Computed values

compound & space group & case & theory & result \\
\hline
CaLiO2 & P4/mmm & - & SevenNet-0 (machine-learned potential) & max. Γ phonon freq. (computed cell) 617.1 cm⁻¹ \\
Nb2WCN2 & Cm, No. 8 & - & SevenNet-l3i5 (machine-learned potential) & max. Γ phonon freq. (computed cell) 625.0 cm⁻¹; relative energy vs. Amm2 ordering -4.514 meV atom⁻¹ \\
MnZnS$_{2}$ & Cm, monoclinic & biaxial ε$_{∥}$ = +0.5%, (001) plane & PBE & max. Γ phonon freq. (computed cell) 312.4 cm⁻¹; max. atomic spin moment m$_{s}$ 3.907 Bohr magnetons; strain-induced change in total energy 0.357 meV atom⁻¹; mean in-plane normal stress in the tension-positive convention 0.549 GPa \\
CaCd$_{2}$ & P6/mmm, hexagonal & - & SevenNet-l3i5 (machine-learned potential) & max. Γ phonon freq. (computed cell) 161.6 cm⁻¹ \\
GaSb & Pmmn & - & MACE-MPA-0 (machine-learned potential) & max. Γ phonon freq. (computed cell) 121.0 cm⁻¹ \\
TiTaNbN$_{3}$ & C2/m, monoclinic & - & PET-MAD-S 1.6 (machine-learned potential) & max. Γ phonon freq. (computed cell) 594.7 cm⁻¹; relative energy vs. Imm2 ordering -1.148 meV atom⁻¹ \\
NiO & R$\bar{3}$m, rhombohedral & shear strain of +1.8% between the [11$\bar{2}$0] and [1$\bar{1}$00] directions & MACE-MPA-0 (machine-learned potential) & max. Γ phonon freq. (computed cell) 466.5 cm⁻¹; strain-induced change in total energy 1.138 meV atom⁻¹; shear component of the stress tensor 2.103 GPa \\
LiMgN & P4$_{2}$/mmc, tetragonal & - & PBEsol & max. Γ phonon freq. (computed cell) 635.9 cm⁻¹ \\
NbZrAlN$_{3}$ & I4mm, tetragonal & - & MACE-MPA-0 (machine-learned potential) & max. Γ phonon freq. (computed cell) 590.2 cm⁻¹ \\
PbTiO$_{3}$ & I4/mcm, tetragonal & - & MACE-MPA-0 (machine-learned potential) & max. Γ phonon freq. (computed cell) 754.1 cm⁻¹ \\
PtPb$_{4}$ & Ccce, orthorhombic & - & PET-OMat-S (machine-learned potential) & max. Γ phonon freq. (computed cell) 105.0 cm⁻¹ \\
MgMnF$_{4}$ & P4/mmm, tetragonal & - & PBE & max. Γ phonon freq. (computed cell) 433.1 cm⁻¹; max. atomic spin moment m$_{s}$ 4.327 Bohr magnetons \\